* La8SeO3 (space group Cm): DFT-r2SCAN mean nearest-neighbour (NN) distance of oxygen for a coordination number of 6 2.606 Å, mean nearest-neighbour (NN) distance of selenium for a coordination number of 6 2.933 Å